Computed values

[RPBE//rev-vdW-DF2] the reaction MoO2I2* → MoO2I* + I* on Mo(110) precovered with 10.7 O per nm², 1.12 nm² cell (remark: the layer has a lower arrangement that the search missed; the barrier may be far too high, as the path may not begin at the reactant's lowest pose; the layer rearranges into a higher form than its reference, and a lower one may exist; no saddle was found on the path): Ea,app along the proposed path (gas-phase reactant as reference) = -0.54 eV, peak energy shift ΔE_peak vs. the clean surface (proposed path, gas-referenced energies) = 3.14 eV
[LAK on r2SCAN geometries] InGaZnO4 (amorphous, quench rate = 270 K/ps), In atom (with a share of the trapped electrons; neighbours O at 2.08, 2.14, 2.26, 2.31 and 2.51 Å; nearest metal Zn at 2.89 Å; 1.88 Å from the defect) at an O vacancy (charge 0; the missing O was bonded to 2 In and 2 Zn; nearest metals Zn at 1.5 Å, Zn at 1.9 Å, In at 1.9 Å, In at 2.4 Å and Ga at 3.5 Å) (remark: such values missed their lab check, which had only other elements; a learned potential made the glass): quadrupole coupling constant C_Q of ¹¹⁵In = 310 MHz, EFG tensor asymmetry = 0.69
[r2SCAN-D4//PBE0-D3(BJ)] gas-phase reaction ZrCl2(NMe2)2 → ZrCl2(NMe2) + NMe2 (remark: not checked against measurements): enthalpy of bond dissociation at 298 K = 350.8 kJ/mol
[HSE06 on r2SCAN+rVV10 geometries] 2H-WS2 (P63/mmc) with Ta on 12.5% of the W sites (2.3×10²¹ cm⁻³), bulk layered crystal, periodic array of neutral dopants, at the undoped r2SCAN+rVV10 lattice, no spin-orbit coupling (remark: not checked against measurements): energy of the conduction valley at 0.25 of the way from K to H relative to the band edge (undoped host) = 0.125 eV
[r2SCAN+rVV10] EtOH adsorbed on bare α-quartz SiO2(0001), closed by siloxane bridges, molecular adsorbate, areal density 0.70 nm⁻²: adsorbate charge state from Bader charge analysis (net charge, electron gain negative) = 0.00 e, vacuum-level change caused by the adsorbate = 0.08 eV
[r2SCAN-D4//ωB97X-D3(BJ)] gaseous Zn(dmae)2, name: bis(2-dimethylaminoethoxo)zinc (remark: not checked against measurements; the ion is at best metastable): VDE (anion) = 0.76 eV
[r2SCAN meta-GGA] diamond (carbon), O substitutional, net charge: +1, unpaired electrons: 1: on-site IFC of O (softest axis) = 21.3 eV/Å², O self-force constant in the principal direction of intermediate stiffness = 25.3 eV/Å², maximum principal value of the onsite force-constant tensor Φii of the oxygen atom = 25.3 eV/Å²
[PBEsol on HSE06 geometries] 4H-silicon carbide, B substitutional on Si adjacent to an O substitutional on C, 4H polytype, charge 0, spin 1/2, on the hexagonal site of C and the quasi-cubic site of Si, about Cs symmetry, nucleus: Si with 4 C at 1.88 to 1.90 Å, 2.64 Å from the atom with the most spin, mean of 2 alike: site spin magnetisation (Voronoi-cell integration) = 0.029 electrons
[r2SCAN+rVV10] Ag_4 cluster on the clean wurtzite ZnO(10-10) surface, most stable three-dimensional or standing geometry: minimum intra-cluster Ag-Ag bond length = 2.57 Å, closest contact with a surface O atom = 2.18 Å, total Bader charge of the cluster = 0.27 e, Hirshfeld net spin population N↑ − N↓ of the cluster = 0.0 μB, cluster–support adhesion energy, E_adh (gas-phase cluster fixed in the adsorbed geometry as reference, positive for binding) = 3.53 eV
[HSE06 hybrid DFT] Se on S's site in free-standing monolayer MoSSe (Janus 2H) (remark: not checked against measurements): neutral defect formation energy (solid selenium and α-sulfur references) = 0.24 eV
[ωB97M-V/SMD//B3LYP-D4] first transition state in the aqueous cleavage of the Si-O bond of Si(CH=CH2)(OH)2-OSiH3 (a cluster model of a low-k film or a silane's monolayer) by water, 3 further explicit waters, in pure water, associative path; at this point: Si-O forms and 2 H transfers: Wiberg bond order between the central Si and the leaving O = 0.52, central Si atomic charge (IAO) = 1.76 e, leaving-oxygen IAO charge = -1.04 e, WBI of the forming Si–O bond = 0.51
[r2SCAN meta-GGA] rutile germanium dioxide in P42/mnm, Cl at an interstitial site (remark: the spin is unsure; a lower state may be missing): unpaired-electron count n_unp at a net charge of +3 = 0.0, unpaired-electron count n_unp at a net charge of +2 = 1, unpaired-electron count n_unp at a net charge of +1 = 0.0, unpaired-electron count n_unp at a net charge of 0 = 1, unpaired-electron count n_unp at a net charge of -1 = 0.0, on-site magnetic moment of Cl in the +2 charge state, integrated over the PAW sphere = 0.37 μB
[r2SCAN+rVV10] Si_Hf–V_O pair at the 180° domain wall lying in the (010) plane of the polar o-phase (Pca2₁) of HfO2, for a complex in the 0 charge state at (0, 0, 0) and (0.25, -0.25, 0.25) of the nonpolar parent cell, 3-fold oxygen site, one complex per 53 Å² of Pbca-like wall, tetragonal distortion inverted, polar layers in registry (remark: not checked against measurements): defect–domain-wall binding energy (positive = attractive) = -0.022 eV, abs(E_domain 1 − E_domain 2) of the defect = 0.000 eV
[DFT (PBEsol)] H-covered Si(001)-2×1, band of the Si-B stretch of BH2 bonded to two Si (mixed with the motion of the slab's own bonds; the lower in wavenumber of 2 such; one mode per cell) at the reacting site after the step BH3(g) + H* → BH2* + H2(g) (at a surface Si atom), 2.4 nm² cell (remark: not checked against measurements; the product may have lower forms; rough, from few k-points): in-plane infrared intensity Ix + Iy per cell = 27 km/mol
[PBE0-D3(BJ)//ωB97X-D3(BJ)] gas-phase electron-impact dissociative ionization Ir(SiH3)(CO)2 + e⁻ → Ir(SiH3)(CO)⁺ (rearranged) + CO + 2e⁻ (remark: not checked against measurements): thermodynamic energy threshold E_thr at 0 K = 9.80 eV
[rev-vdW-DF2//r2SCAN+rVV10] ZnEt2 adsorbed on a free monolayer of MoS2, with one top S in 16 missing, molecular adsorbate, areal density 0.72 nm⁻² (remark: not checked against measurements): adsorbate binding energy Eb (more negative = stronger binding) = -0.55 eV
[r2SCAN+rVV10] OH-terminated β-Ga2O3(010) (5.8 terminal and 5.8 bridging groups per nm²) after exchange of 0.7 OH groups per nm² for bromine, cell area 1.37 nm² (remark: from a provisional projection): mean Br-Ga ICOHP for added Br bonded to 1 Ga = -5.58 eV, average Br–Ga ICOBI of added Br atoms coordinated to 1 Ga = 0.77
[ωB97M-V/SMD//B3LYP-D4] neutral aqueous hydrolysis of the Si–O linkage in a Si(NHSiH3)(OSiH3)(OH)-OSiH3 cluster representing silicon oxynitride, associative mechanism, in pure water, 3 extra water molecules treated explicitly (remark: this method missed its lab check): electronic energy ΔE of the prereaction complex referenced to the free reactants = -33.4 kJ/mol, electronic energy change from the separated reactants to the first transition state (forming the Si-O bond) = -7.6 kJ/mol, ΔE_elec of the first intermediate (adduct) vs. separated reactants = -11.8 kJ/mol, relative electronic energy of TS2 (H transfer, separated reactants as zero) = 22.1 kJ/mol, electronic energy of the second intermediate (adduct) relative to the isolated reactants = 9.4 kJ/mol, electronic energy of TS3 (H transfer) relative to the separated reactants = 18.0 kJ/mol
[ωB97M-V/SMD//B3LYP-D4 with 12 explicit outer waters] aqueous C7H3NO4²⁻, singlet; ligand, in any protonation state: dipicolinate (remark: a structure keeps a stray imaginary mode): average combined charge of the outer solvating waters in the intrinsic atomic orbital scheme = -0.63 e
[r2SCAN meta-GGA] In-Ga-Zn oxide (amorphous, 1:3:2 metal atomic ratio), O atom (neighbours Ga at 1.80 Å (which has 4 O), Ga at 1.83 Å (4 O), Ga at 2.34 Å (5 O); 2.99 Å from the defect) at an O vacancy (charge +2; the missing O was bonded to 1 Ga and 2 Zn; nearest metals Zn at 2.4 Å, Zn at 2.6 Å, Ga at 2.8 Å, Ga at 3.4 Å and Ga at 3.4 Å) (remark: not checked against measurements; a learned potential made the glass; without the cell's charged background, about 0.2 eV higher per unit of positive charge; with the core hole its sign may differ): ΔEB(O 1s, initial state) with respect to the pristine-film O average = 0.00 eV, O 1s BE shift (initial state only, same atom, defective minus pristine) = -0.56 eV
[r2SCAN with semicore states] amorphous In-Ga-Zn oxide (In:Ga:Zn = 3:1:2), O atom (bonded to 3 In and 1 Zn at 2.04 to 2.27 Å), defect-free, quenched sample 3 (remark: such values missed their lab check; a learned potential made the glass): ¹⁷O quadrupole coupling C_Q (eQV_zz/h) = 2.24 MHz
[r2SCAN on r2SCAN+rVV10 geometries] a-HfSiO4, one H2 molecule (remark: not checked against measurements; a learned potential made the glass): median lowest-site insertion energy E_ins (5 cells, free-gas reference, negative = bound) = -0.07 eV
[HSE06-D3(BJ)//r2SCAN+rVV10] otherwise clean GaN(10-10) surface, reaction CH3* → CH2* + H* (decomposition of an adsorbed fragment; the group's H moves to a surface N atom that is three or more bonds from its site, and its C atom bonds to a surface Ga atom that is two bonds from its site) at two bonded surface atoms (Ga-CH3 and N-H), surface supercell of 1.32 nm² (remark: r2SCAN+rVV10 missed its lab check on barriers): activation energy = 2.38 eV, reverse activation energy = 2.20 eV
[transition-state theory on HSE06-D3(BJ)//r2SCAN+rVV10] amorphous Ta2O5 surface bearing 4.7 OH groups per nm², reaction O-[C3H9Si]* + MoO2Cl2 → O-MoOCl2(O[C3H9Si])* at a full inhibitor layer of (dimethylamino)trimethylsilane (bound by SiMe3(NMe2) + H* → SiC3H9* + C2H7N; 3.9 per nm²), surface cell area 1.27 nm², p = 10 Pa (remark: not checked against measurements; one patch of a glass that a learned potential made; the product can fall back, so it assumes a further step that takes 1 s; the slab has a lower form; with estimated vibrations): log10 of the net turnover frequency in s⁻¹ at 250 °C, neglecting competing reactions = -19.2, log10 of the net turnover frequency in s⁻¹ at 400 °C, neglecting competing reactions = -16.8, log10 of the net turnover frequency in s⁻¹ at 550 °C, neglecting competing reactions = -16.4
[r2SCAN meta-GGA] beta-silicon nitride, Ir at an interstitial site, spin magnetic moments of 1 and 2 μB in charge states +2 and +1, respectively (remark: such energies were too low in their lab check): vertical photoluminescence energy for electron capture at charge +2 = 3.01 eV, vertical optical transition energy for hole ionization at q = +2 = 1.98 eV
[LAK on r2SCAN geometries] In-Ga-Zn oxide (amorphous, 2:2:1 metal atomic ratio), O atom (bonded to 2 In, 1 Ga and 1 Zn; 3.23 Å from the defect) at interstitial H (charge -1; as a hydroxyl; nearest metals In at 2.5 Å, In at 2.7 Å, Ga at 2.8 Å, In at 2.8 Å and In at 2.9 Å) (remark: such values missed their lab check; a learned potential made the glass; metals trap two of the electrons, and in HSE06 such forms are almost never as stable as charge +1): ¹⁷O quadrupole coupling C_Q (eQV_zz/h) = 2.50 MHz
[CCSD(T)//ωB97X-D3(BJ)] gas-phase electron-impact dissociative ionization MoO2(OH)2 + e⁻ → O⁺ + MoO(OH)2 + 2e⁻ (remark: not checked against measurements; a large triples correction; a ground state's spin is unsure): thermodynamic energy threshold E_thr at 0 K = 20.13 eV
[r2SCAN meta-GGA] In-Ga-Zn oxide (amorphous, 2:1:1 metal atomic ratio), Ga atom (bonded to 4 O; 3.02 Å from the defect) at an O vacancy holding one H (charge -1; as H on metal; the missing O was bonded to 1 In, 1 Ga and 1 Zn; nearest metals Zn at 1.9 Å, In at 2.2 Å, Ga at 2.4 Å, Ga at 3.0 Å and Ga at 3.4 Å) (remark: such values missed their lab check; a learned potential made the glass; metals trap two of the electrons, and in HSE06 such forms are almost never as stable as charge +1; includes a lasting rearrangement of the glass): NQCC C_Q for Ga-71 = 24.7 MHz, EFG tensor asymmetry = 0.66
[r2SCAN+rVV10] a-Ta3N5, reaction Ta-N + HF → Ta-F + H-N of one molecule with one Ta-N bond, scission of a representative 2.07 Å bond, with 5 N around the attacked tantalum and 3 Ta around the leaving nitrogen, whose other bonds lie 103° and 121° from it (remark: this method missed its lab check on reaction energies; a learned potential made the glass; other bonds change too; the search is unsure in glasses with a metal; the molecule splits at another bond first; the attacked bond doesn't fully break): reaction energy relative to the gas-phase molecule and the pristine glass (negative = exothermic) = -0.71 eV
[r2SCAN+rVV10] a shorted capacitor of polar (Pca21) HfO2 (111) between V-ended VN(111) electrodes, 6 cation planes thick, rock-salt VN strained to fit the film, abrupt single-domain model, polarization counted from cubic fluorite (remark: not checked against measurements): average out-of-plane polar cation–anion displacement in the bulk = 0.17 Å
[rev-vdW-DF2] Me-amd* + SiH3* formation from SiH3N(C(CH3)(NCH3))(CH3)* on a (10-15)-oriented Ru surface, Me-amd: N,N'-dimethylacetamidinate (remark: not checked against measurements): ΔE of reaction with adsorbates at infinite separation = -0.08 eV
[transition-state theory on rev-vdW-DF2//r2SCAN+rVV10] clean W(110), (tert-butylimido)tris(dimethylamido)tantalum adsorbed on a full inhibitor layer of aniline (bound by aniline → C6H6N* + ½ H2; 2.0 per nm²), less one molecule per cell,, surface cell area 1.48 nm², p = 10 Pa (remark: not checked against measurements; with estimated vibrations): common logarithm of the fraction of sites occupied by the intact molecule at equilibrium at 250 °C, disregarding reactions = -0.4